Calculated properties

Compound  Space group  System  Method  Result
orthorhombic Be2 Cd1 Se3  #43  beryllium self-interstitial  r2SCAN with HSE06 band edges  emission width at 300 K (hole capture at charge +1) 0.56 eV
tetragonal Ca1 O8 V2 Zr1  #119  lithium dopant on a calcium site  r2SCAN with HSE06 band edges  emission width at 300 K (electron capture at charge 0) 0.61 eV